Computed values

When Au self-diffusion along the Σ7 (321)[-111] symmetric tilt grain boundary in fcc Au is calculated with RPBE (remark: the same calculation in r2SCAN missed its lab check; may depend on the cell's width), the activation energy for Au self-interstitial migration along [1-45] is 0.34 eV.
When diffusion of Ni-site Co via Ni vacancies in MnP-type nickel monosilicide (path: the lowest for long-range travel along one line) is calculated with RPBE (remark: not checked against measurements), the E_mig is 2.40 eV.
We ran a collision-limit estimate on ωB97M(2)//PBE0-D3(BJ) on the gas-phase reaction Ir(iPr-amd)(CO)2 → Ir(CO)2 + iPr-amd (iPr-amd: N,N'-diisopropylacetamidinato) (remark: not checked against measurements; spin-orbit coupling is treated only roughly) and found that its log10 k_∞ (s⁻¹), upper bound, 200 °C is -31.0, its log10 k_∞ (s⁻¹), upper bound, 300 °C is -22.2 and its log10 k_∞ (s⁻¹), upper bound, 400 °C is -15.9.
When a nearest-neighbor Mg_Si–F_O pair in low quartz (silicon(IV) oxide) (in the q = -1 charge state) is calculated with DFT-r2SCAN, the atoms-in-molecules (AIM) charge of one oxygen atom 3.4 Å from the defect's center is -1.62 e, the ⟨q_Bader⟩ over 2 Si atoms at 3.5 Å from the defect centre is 3.21 e, the atoms-in-molecules (AIM) charge of one oxygen atom 3.5 Å from the defect's center is -1.62 e, the ⟨q_Bader⟩ over 2 O atoms at 3.8 Å from the defect centre is -1.62 e, the atoms-in-molecules (AIM) charge of one oxygen atom 4.0 Å from the defect's center is -1.62 e and the atoms-in-molecules (AIM) charge of one oxygen atom 4.3 Å from the defect's center is -1.62 e.